Simulation summary

We ran PET-OMat-S (machine-learned potential) on tetragonal Ag<sub>3</sub>AuCl<sub>4</sub> (silver gold chloride) [I4/mmm] and found that its lowest optical phonon frequency at Γ (imaginary shown as negative) is 26.30 cm-1. We ran DFT-PBEsol on a 2D form of S1 Se1 Ti1 and found that its lowest optical phonon frequency at Γ (imaginary shown as negative) is 127.1 cm-1. When orthorhombic SnHfO<sub>4</sub> (tin hafnium oxide) [Cmmm] (lattice parameters set to SnGeO<sub>4</sub> values) is calculated with DFT-PBE, the lowest optical phonon frequency at Γ (imaginary shown as negative) is -127.4 cm-1 and the relative permittivity ε<sub>r</sub> (electronic contribution, averaged over directions) is 4.244. When cubic InAs [F-43m] (uniaxial strain ε = +2% along [111]) is calculated with DFT-PBEsol, the lowest optical phonon frequency at Γ (imaginary shown as negative) is 204.6 cm-1. When trigonal Sc<sub>2</sub>InN<sub>3</sub> (scandium indium nitride) [P-3m1] is calculated with DFT (r2SCAN), the lowest optical phonon frequency at Γ (imaginary shown as negative) is 79.94 cm-1, the relative permittivity ε<sub>r</sub> (electronic contribution, averaged over directions) is 8.477 and the directionally averaged long-wavelength refractive index is 2.912. We ran DFT-PBEsol on a 2D form of ordered GaTe<sub>0.5</sub>Se<sub>0.5</sub> and found that its lowest optical phonon frequency at Γ (imaginary shown as negative) is 51.89 cm-1. When Ga4TeSeS2 [P3m1] (+1% biaxial strain in the (0001) plane) is calculated with rVV10, the lowest optical phonon frequency at Γ (imaginary shown as negative) is 20.86 cm-1. When tetragonal Ge3 S2 Se1 [I4/mmm] is calculated with DFT-PBEsol, the lowest optical phonon frequency at Γ (imaginary shown as negative) is -95.63 cm-1. We ran rev-vdW-DF2 on trigonal HfTe<sub>2</sub> (hafnium telluride) [P-3m1] (uniaxial strain ε = +1.2% along [0001]) and found that its lowest optical phonon frequency at Γ (imaginary shown as negative) is 90.27 cm-1. We ran PET-OMat-S (machine-learned potential) on Hf2ZrVN4 [Cmmm] and found that its lowest optical phonon frequency at Γ (imaginary shown as negative) is -41.83 cm-1. When anatase-type ZrO<sub>2</sub> is calculated with DFT-PBEsol, the lowest optical phonon frequency at Γ (imaginary shown as negative) is 125.4 cm-1. We ran AM05 on ZrCd3 [Pm-3m] and found that its lowest optical phonon frequency at Γ (imaginary shown as negative) is 112.7 cm-1.